Simulation summary

B2NP [P3m1], +1% biaxial strain in the (11-20) plane; DFT (PBE); frequency of the lowest Γ-point optical mode (negative values denote imaginary frequencies) 278.6 1/cm